Calculated properties

- Li2VO2(PO4) [Pna21, no. 33]: r2SCAN meta-GGA strongest infrared line 1109 cm-1, strongest infrared line's intensity 715 km/mol, total infrared intensity 6980 km/mol, highest polar longitudinal frequency 1180 cm-1
- NaCrF4 [P21/c, no. 14]: r2SCAN+U and HSE06 strongest infrared line 515 cm-1, strongest infrared line's intensity 412 km/mol, total infrared intensity 1670 km/mol, highest polar longitudinal frequency 673 cm-1
- InCrVF6 [P312, no. 149]: r2SCAN+U and HSE06 strongest infrared line 494 cm-1, strongest infrared line's intensity 920 km/mol, total infrared intensity 2441 km/mol, highest polar longitudinal frequency 571 cm-1
- Na4NpO5 [I4/m, no. 87]: r2SCAN and HSE06 strongest infrared line 550 cm-1, strongest infrared line's intensity 2392 km/mol, total infrared intensity 5298 km/mol, highest polar longitudinal frequency 692 cm-1
- SrCoGe2O6 [C2/c]: r2SCAN+U and HSE06 strongest infrared line 760 cm-1, strongest infrared line's intensity 1014 km/mol, total infrared intensity 5748 km/mol, highest polar longitudinal frequency 862 cm-1
- CsTa3O6(SeO3)2 [P-3m1]: r2SCAN meta-GGA strongest infrared line 609 cm-1, strongest infrared line's intensity 13169 km/mol, total infrared intensity 25687 km/mol, highest polar longitudinal frequency 985 cm-1
- ZnScRhO4 [Imma, no. 74]: r2SCAN meta-GGA strongest infrared line 500 cm-1, strongest infrared line's intensity 851 km/mol, total infrared intensity 4718 km/mol, highest polar longitudinal frequency 660 cm-1
- AgCuAl2Se4 [I-42m, no. 121]: r2SCAN meta-GGA strongest infrared line 315 cm-1, strongest infrared line's intensity 1386 km/mol, total infrared intensity 1977 km/mol, highest polar longitudinal frequency 407 cm-1